r²SCAN run on ZrTi₂Nb₂ (space group P2/c, no. 13) finished: energy of formation = 0.1 eV/atom
r²SCAN run on VFe₆Si₅ (space group Immm, no. 71) finished: energy of formation = -0.3 eV/atom